Calculated properties

Q: What does HSE06 on r2SCAN geometries give for an O atom (bonded to 2 Ga and 1 Zn; to 2 Ga and 2 Zn without the defect; 3.72 Å from the defect) at an O vacancy (charge +2; the missing O was bonded to 2 Ga and 1 Zn; nearest metals Zn at 2.4 Å, Ga at 2.5 Å, Ga at 2.8 Å, Ga at 2.9 Å and Zn at 3.3 Å) in amorphous GaZnO_x (Ga/Zn = 2/1) (remark: such values missed their lab check; a learned potential made the glass; the sign means little, as η is near 1)?
A: The oxygen-17 quadrupolar coupling C_Q is -6.61 MHz.

Q: What does r2SCAN give for an O atom (bonded to 2 In and 2 Ga; 2.68 Å from the defect) at interstitial H (charge +1; as a hydroxyl; nearest metals Ga at 2.3 Å, In at 2.4 Å, Ga at 2.5 Å, In at 2.7 Å and Ga at 2.8 Å) in amorphous InGaO_x (In/Ga = 1/5) (remark: such values missed their lab check; a learned potential made the glass)?
A: The oxygen-17 quadrupolar coupling C_Q is -2.05 MHz and the electric-field-gradient (EFG) asymmetry η is 0.67.

Q: What does HSE06 on r2SCAN geometries give for an O atom (neighbours Zn at 1.96 Å (which has 4 O), Zn at 1.98 Å (4 O), In at 2.14 Å (5 O), In at 2.46 Å (5 O); 3.73 Å from the defect) at an O vacancy (charge +2; the missing O was bonded to 5 Zn; nearest metals Zn at 2.0 Å, Zn at 2.1 Å, Zn at 2.1 Å, Zn at 2.5 Å and Zn at 2.5 Å) in amorphous InZnO_x (In/Zn = 1/2) (remark: such values missed their lab check; a learned potential made the glass; includes a lasting rearrangement of the glass)?
A: The oxygen-17 quadrupolar coupling C_Q is -1.35 MHz and the electric-field-gradient (EFG) asymmetry η is 0.67.

Task: estimate the r2SCAN with semicore states result for an O atom (bonded to 4 In at 2.14 to 2.27 Å) in amorphous InZnO_x (In/Zn = 2/1) (defect-free, quenched sample 5) (remark: such values missed their lab check; a learned potential made the glass).
Answer: oxygen-17 quadrupolar coupling C_Q 1.57 MHz